DFT results

Na16O7 [Fm-3m] was studied in DFT-r2SCAN, where its density equals 2.28 g/cm³, its decomposition energy (negative if stable) equals 53 meV/atom and its E_coh per atom equals 2.80 eV/atom. RbCa(CO3)F [P-6m2] was studied in DFT-r2SCAN, where its density equals 3.24 g/cm³, its decomposition energy (negative if stable) equals 22 meV/atom and its E_coh per atom equals 5.43 eV/atom. λ-Ta2O5 was studied in r2SCAN+rVV10, where its density equals 8.58 g/cm³, its decomposition energy (negative if stable) equals 27 meV/atom and its E_coh per atom equals 7.52 eV/atom. Experimentally, Ta2O5 (phase not stated) has a density of 8.2 g/cm³ (given as specific gravity). Experimentally, Ta2O5 (rhombic) has a cohesive energy of 7.1745 eV per atom (0 K). K4HfWP4 [I222] was studied in r2SCAN+rVV10, where its density equals 3.63 g/cm³ and its E_coh per atom equals 3.89 eV/atom.